acidic Si–O hydrolysis (cluster: Si(OSiH3)(OH)2-OSiH3, model for: SiO2, etchant: aq. H3O⁺), 6 further explicit waters, etchant at 1 mol/L, associative path by r2SCAN-D4/SMD//B3LYP-D4 (remark: this method missed its lab check; probably too high, as the hydronium must stay beside the bond) => Gibbs energy of activation at 25 °C taken as the largest increase from the reactants or any preceding minimum 75.9 kJ/mol, per-bond log10 TST rate (rate in s⁻¹) for 1 M etchant at T = 25 °C -0.5
elementary step Ru(C6H6)(chd)(ads) → Ru(cyclo[CCHCHCHCHCH])(chd)(ads) + H(ads) on CO-precovered Ru(10-15) (5.9 CO per nm²), 1.69 nm² cell, chd: 1,3-cyclohexadiene by harmonic transition-state theory on rev-vdW-DF2 (remark: this method missed its lab check on clean surfaces' barriers; an adsorbate's ring lies on the surface, and has nearly left its metal; may be too fast, as any rise to the separated fragments isn't counted) => log10 k_f(200 °C) in s⁻¹ 8.3, log10 k_f(300 °C) in s⁻¹ 9.2, log10 k_f(400 °C) in s⁻¹ 9.8
amorphous Ga-Zn oxide (Ga:Zn = 1:1), Ga atom (neighbours O at 1.82, 1.82 and 1.87 Å; H at 1.66 Å; nearest metal Ga at 3.05 Å; 1.66 Å from the defect) at an O vacancy holding one H (charge +1; as H on metal; the missing O was bonded to 2 Ga and 1 Zn; nearest metals Ga at 1.8 Å, Zn at 2.0 Å, Ga at 2.8 Å, Ga at 3.5 Å and Ga at 3.6 Å) by r2SCAN ΔSCF (remark: not checked against measurements; a learned potential made the glass; without the cell's charged background, about 0.2 eV higher per unit of positive charge) => Ga 2p chemical shift in binding energy, referenced to the average of all Ga sites in the defect-free film 0.40 eV
free-standing (211) slab of antipolar orthorhombic (Pbca) ZrO2 with 5 cation layers, indexed on a 10.1 × 5.3 × 5.1 Å cell, at +3% biaxial strain, bare by r2SCAN+rVV10 (remark: not checked against measurements; it may have no barrier to the lower form; only metastable) => surface energy (mean of both faces, relative to the equally strained crystal) 1.53 J m⁻², E − E_bulk(monoclinic P21/c, unstrained) 551.3 meV per cation, E − E_min (E_min: lowest energy found for this film) 29 meV per cation, magnitude of the vacuum potential step across the slab 0.00 eV
titanium(IV) oxide (TiO2) [I41/amd], anatase structure, in tension along [110], other stresses relaxed by r2SCAN => energy relative to the unstrained structure at 1% tensile strain 0.7 meV atom⁻¹, energy relative to the unstrained structure at 2.5% tensile strain 4.1 meV atom⁻¹, energy relative to the unstrained structure at 5% tensile strain 16.0 meV atom⁻¹
hafnium zirconate (HfZrO4) [Pc], W-O pair (W(Hf)–O(i)), polar orthorhombic phase, Hf and Zr in alternate (001) planes, charge -1, spin 1/2, about C1 symmetry by r2SCAN on HSE06 geometries => combined contribution of all hafnium atoms to the net spin magnetisation 0.02 electrons, combined contribution of all oxygen atoms to the net spin magnetisation 0.20 electrons, combined contribution of all tungsten atoms to the net spin magnetisation 0.74 electrons, combined contribution of all zirconium atoms to the net spin magnetisation 0.04 electrons
SiH2CH3* → SiHCH3* + H* on the Si/Ti-terminated C54-TiSi2(131) surface (lattice parameters a < b < c) by harmonic transition-state theory on r2SCAN+rVV10//rev-vdW-DF2 (remark: the same calculation in rev-vdW-DF2 missed its lab check on barriers) => log10 k_f(200 °C) in s⁻¹ 10.0, log10 k_f(300 °C) in s⁻¹ 10.6, log10 k_f(400 °C) in s⁻¹ 11.1, common logarithm of the rate constant of the back reaction in s⁻¹ per site, at 300 °C and unit coverages 9.6
columnar-ordered Y-substituted wurtzite AlN (Y on 16.7% of cation sites, filled columns parallel to the c axis), stress-free, Al40Y8N48 cell, uniform polarization reversal through the layered hexagonal structure by r2SCAN (remark: the same calculation in r2SCAN+rVV10 missed its lab check; real films switch at far lower fields) => E_c (intrinsic, max. path slope, forward) 34.3 MV/cm, homogeneous-switching coercive field from the path's steepest slope, backward 34.3 MV/cm
In-Ga-Zn oxide (amorphous, 1:4:1 metal atomic ratio), Ga atom (bonded to 4 O at 1.81 to 1.86 Å), defect-free, quenched sample 4 by HSE06 on r2SCAN geometries (remark: such values missed their lab check; a learned potential made the glass) => C_Q (e²qQ/h) of ⁷¹Ga -15.6 MHz
orthorhombic (Pca2_1) HfO2(001) ferroelectric capacitor with W(110) electrodes at zero bias, 8 cation planes thick, bcc W strained to fit the film, abrupt single-domain model, polarization counted from cubic fluorite, with 1 O added for each outermost cation at its top interface, polarized away from the top interface by RPBE on r2SCAN+rVV10 geometries (remark: not checked against measurements) => E_⊥ in the film (normal to the film plane, negative if opposing P) 1.2 MV/cm
initially bare Cu(111), then modified (added H: 9.1 per nm²), recoil ejection of Cu from the surface, kick along the outward normal to the Cu atom, which has 9 Cu-Cu and 2 Cu-H bonds to the surface and lies 0.93 Å below the highest atom, 0.66 nm² cell at 0 K, one trajectory after a recoil of 5.27 eV by r2SCAN molecular dynamics => sphere-integrated magnetic moment on the Cu after 132.79 fs 0.24 μ_B, sphere-integrated magnetic moment on the Cu after 178.99 fs 0.30 μ_B
Si0.5Ge0.5(100)(2×1) surface with one chlorine atom bonded to each end of every dimer, N atom (in C8H24HfN4; bonded to 2 C and Hf, and to Si of the surface) of reacted Hf(NMe2)4 (turned into C8H24ClHfN4 (with Cl from the slab, on Si)), coverage 0.82 per nm² by r2SCAN ΔSCF on r2SCAN+rVV10 geometries (remark: not checked against measurements; one random arrangement of the alloy; other products may be lower) => N 1s core-level shift with respect to N bound to 2 C and Hf in gas-phase Hf(NMe2)4 1.49 eV, initial-state component of the N 1s XPS chemical shift with respect to N bonded to 2 C and Hf in gaseous tetrakis(dimethylamido)hafnium 3.18 eV, final-state contribution to the N 1s binding energy shift relative to N bonded to 2 C and Hf in gas-phase Hf(NMe2)4 -1.69 eV
the aqueous cleavage of the Si-N bond of SiF3-N(SiH3)2 (a cluster model of silicon nitride) by OH⁻, 4 further explicit waters, etchant at 1 mol/L, associative path by LC-ωPBE-D3(BJ)/SMD//B3LYP-D4 (remark: this method missed its lab check; a structure keeps a stray imaginary mode) => ΔG(INT1, adduct) at 25 °C relative to separated reactants -3.5 kJ/mol
SiF* scission (→ F* + Si*) on HfSi(210), Si-terminated, with lattice parameters b < c < a by r2SCAN+rVV10//rev-vdW-DF2 (remark: not checked against measurements) => surface reaction energy ΔE, each adsorbate in its own cell -0.72 eV
the reaction HCHO* → HCO* + H* on N-terminated ε-TaN(10-11) by RPBE//rev-vdW-DF2 (remark: not checked against measurements) => surface reaction energy ΔE, each adsorbate in its own cell -0.60 eV
gaseous GeMe(OMe)2, name: dimethoxo(methyl)germanium by binary-encounter-Bethe (BEB) theory on Hartree-Fock orbitals with an ωB97M-V threshold (remark: this method missed its lab check) => maximum total electron-impact ionization cross section 14.4 Å²